Ge–O bond cleavage in GeH2(SiH3)-OH (a cluster model of SiGe) by HF2⁻ in aqueous solution (with 3 extra explicit water molecules and 1 M etchant, via an associative route other than the lowest route identified) was studied in DLPNO-CCSD(T)/CBS//B3LYP-D4 plus ωB97M-V/SMD solvation (remark: this method missed its lab check; rough, as a constrained structure stands in for a saddle), where its overall free-energy barrier ΔG‡ (25 °C, largest climb from the reactants or any earlier minimum) equals 69.9 kJ/mol. Within LC-ωPBE-D3(BJ)/SMD//B3LYP-D4, SiH2(OH)–SnH3 + H2O (aqueous Si–Sn cleavage, SiGeSn cluster model) (3 additional explicit water molecules, pure water, direct pathway without an adduct) (remark: this method missed its lab check) is found to have an overall free-energy barrier ΔG‡ (25 °C, largest climb from the reactants or any earlier minimum) of 74.9 kJ/mol and a log10 of the pseudo-first-order Eyring rate constant per bond in s⁻¹ at 25 °C in pure water of -0.3. the aqueous oxidation of the Ge-Si bond of GeH-Si at a corner of a ten-atom cage cut from silicon and capped with H, as on a (111) face, with Si elsewhere (a cluster model of SiGe) by H2O2 (extra explicit H2O: 3, etchant: 1 mol/L, reaction type: multistep oxidation) was studied in r2SCAN-D4/SMD//B3LYP-D4 (remark: this method missed its lab check; ωB97M-V's barriers for Ge and SiGe are far above those from measured etch rates), where its overall free-energy barrier ΔG‡ (25 °C, largest climb from the reactants or any earlier minimum) equals 80.6 kJ/mol and its base-10 logarithm of the per-bond Eyring rate in s⁻¹ at 25 °C and an etchant concentration of 1 mol L⁻¹ equals -1.3. Within r2SCAN-D4/SMD//B3LYP-D4, the aqueous reaction in which the HO2⁻ anion oxidizes the silicon–tin bond of the SiGeSn model cluster SiH3-SnH3 (extra explicit H2O: 3, etchant: 1 mol/L, reaction type: multistep oxidation) (remark: this method missed its lab check) is found to have an overall free-energy barrier ΔG‡ (25 °C, largest climb from the reactants or any earlier minimum) of 30.7 kJ/mol and a base-10 logarithm of the per-bond Eyring rate in s⁻¹ at 25 °C and an etchant concentration of 1 mol L⁻¹ of 7.4. the aqueous cleavage of the Si-N bond of Si(NHSiH3)(NH2)2-NHSiH3 (a cluster model of silicon nitride) by water (helped by H3PO4) (3 further explicit waters, etchant at 1 mol/L, associative path) was studied in ωB97M-V/C-PCM//B3LYP-D4 (remark: this method missed its lab check; probably overstates the barrier, as another protonated group would leave first; ωB97M-V's Si-N barriers are far below those from measured etch rates), where its overall free-energy barrier ΔG‡ (25 °C, largest climb from the reactants or any earlier minimum) equals 52.3 kJ/mol and its base-10 logarithm of the per-bond Eyring rate in s⁻¹ at 25 °C and an etchant concentration of 1 mol L⁻¹ equals 3.6. Within LC-ωPBE-D3(BJ)/SMD//B3LYP-D4, Zn-O bond cleavage in Zn(OH)(H2O)2-OZn(OH)(H2O)2 (a cluster model for In, Ga, Zn or Sn oxides such as IGZO or ITO) by aqueous H2SO4 (+3 explicit H2O, 1 M etchant in already associated form, alternative to the lowest route found, entering ligand binds the metal first) (remark: this method missed its lab check; the metal has fewer neighbors than in many solids, so may react far more easily than its film; the metal may hold too few waters; ωB97M-V's barriers on metals are below measured ones; forms with a further bridge, which can be much lower, were left out) is found to have an overall free-energy barrier ΔG‡ (25 °C, largest climb from the reactants or any earlier minimum) of 47.1 kJ/mol. Si–N bond cleavage by aqueous OH⁻ in the silicon nitride cluster model Si(NH2)F2-NH2 (3 extra explicit H2O, [etchant] = 1 M, associative pathway) was studied in r2SCAN-D4/SMD//B3LYP-D4 (remark: this method missed its lab check; ωB97M-V's Si-N barriers are far below those from measured etch rates), where its overall free-energy barrier ΔG‡ (25 °C, largest climb from the reactants or any earlier minimum) equals 39.6 kJ/mol and its base-10 logarithm of the per-bond Eyring rate in s⁻¹ at 25 °C and an etchant concentration of 1 mol L⁻¹ equals 5.9. Within ωB97M-V/C-PCM//B3LYP-D4, the aqueous cleavage of the Si-N bond of Si(NHSiH3)2F-NHSiH3 (a cluster model of silicon nitride) by HF (3 further explicit waters, etchant at 1 mol/L, associative path) (remark: this method missed its lab check; ωB97M-V's Si-N barriers are far below those from measured etch rates) is found to have an overall free-energy barrier ΔG‡ (25 °C, largest climb from the reactants or any earlier minimum) of 56.0 kJ/mol and a base-10 logarithm of the per-bond Eyring rate in s⁻¹ at 25 °C and an etchant concentration of 1 mol L⁻¹ of 3.0.